DFT results

At the HSE level, Cr on Si's site in Si2ON2 (Cmc21) shows a nearest-neighbour Cr–O distance, charge state +1 of 1.69 Å, an off-centre displacement of the Cr atom at charge +1 of 0.04 Å, a nearest-neighbour Cr–O distance, charge state 0 of 1.72 Å, an off-centre displacement of the Cr atom at charge 0 of 0.11 Å, a nearest-neighbour Cr–O distance, charge state -1 of 1.83 Å and an off-centre displacement of the Cr atom at charge -1 of 0.21 Å.